Crystal	System	Functional	Remark	E<sub>th</sub> (thermochemical, 0 K) [eV]
gas-phase dissociative ionization e⁻ + MoO2Cl(OEt) → MoO2(OEt)⁺ + Cl + 2 e⁻	-	CCSD(T)//ωB97X-D3(BJ)	not checked against measurements; some of this molecule's thresholds have a large triples correction	12.71
gas-phase ion-pair formation e⁻ + Zn(OH)(iPr-amd) → Zn(iPr-amd)⁺ + OH⁻ + e⁻	iPr-amd: N,N'-diisopropylacetamidinato	B2GP-PLYP-D3(BJ)//ωB97X-D3(BJ)	not checked against measurements	8.86
the gas-phase dissociative ionization e⁻ + i-C3F7CN → (CF3)2CCN⁺ + F + 2 e⁻	parent molecule: heptafluoroisobutyronitrile	B2GP-PLYP-D3(BJ)//ωB97X-D3(BJ)	this method's mean absolute error is over its lab check's limit	15.04
Al(OSiH3) + Cl⁻ channel of DEA to gaseous AlCl(OSiH3)	-	B2GP-PLYP-D3(BJ)//ωB97X-D3(BJ)	not checked against measurements	-0.55
gas-phase electron-impact dissociative ionization CuCl(OH<sub>2</sub>) + e⁻ → H<sub>2</sub>O⁺ + CuCl + 2e⁻	-	r²SCAN-D4//ωB97X-D3(BJ)	not checked against measurements	13.70
gas-phase electron-impact dissociative ionization e + RuClBr → RuBr⁺ + Cl + 2e	-	PBE0-D3(BJ)//ωB97X-D3(BJ)	not checked against measurements	11.97
gas-phase dissociative electron attachment e⁻ + Ru(EtCp)(dmpd) → Ru(EtCp)⁻ + dmpd	dmpd: 2,4-dimethylpentadienyl	r²SCAN-D4//ωB97X-D3(BJ)	not checked against measurements; a ground state's spin is unsure	4.44
gas-phase DEA channel Ta(SH)<sub>2</sub> + e⁻ → Ta(SH)⁻ + SH	-	PBE0-D3(BJ)//ωB97X-D3(BJ)	not checked against measurements; a ground state's spin is unsure	2.97
the gas-phase ion-pair formation e⁻ + Ti(allyl)Cl3 → Ti(allyl)Cl2⁺ + Cl⁻ + e⁻	-	ωB97M-V//ωB97X-D3(BJ)	not checked against measurements	7.47
the gas-phase ion-pair formation e⁻ + ZnHCl → ZnH⁺ + Cl⁻ + e⁻	-	ωB97M-V//ωB97X-D3(BJ)	not checked against measurements	8.88
the gas-phase dissociative ionization e⁻ + BMe(OMe) → B(OMe)⁺ + CH3 + 2 e⁻	-	B2GP-PLYP-D3(BJ)//ωB97X-D3(BJ)	not checked against measurements	11.22
gas-phase dissociative electron attachment e⁻ + Mo(NtBu)2 → Mo(NtBu) + NtBu⁻	-	PBE0-D3(BJ)//ωB97X-D3(BJ)	not checked against measurements; a ground state's spin is unsure	4.59
gas-phase electron-impact dissociative ionization e + GaH(NH<sub>3</sub>) → Ga(NH<sub>3</sub>)⁺ + H + 2e	-	ωB97M-V//ωB97X-D3(BJ)	not checked against measurements	7.77
gas-phase ion-pair formation e⁻ + triaz → CH3CHNNNCH(CH3)2⁺ + CH3⁻ + e⁻	parent molecule: the neutral radical of the 1,3-diisopropyltriazenido ligand	ωB97M-V//ωB97X-D3(BJ)	not checked against measurements	9.18
H-loss channel forming Fe(CO)<sub>4</sub>⁻ in DEA to gaseous FeH(CO)<sub>4</sub>	-	ωB97M-V//ωB97X-D3(BJ)	not checked against measurements	0.65
gas-phase electron-impact dissociative ionization e + BF<sub>3</sub>(NH<sub>3</sub>) → BF<sub>2</sub>(NH<sub>3</sub>)⁺ + F + 2e	-	B2GP-PLYP-D3(BJ)//ωB97X-D3(BJ)	not checked against measurements; a structure keeps a stray imaginary mode	12.65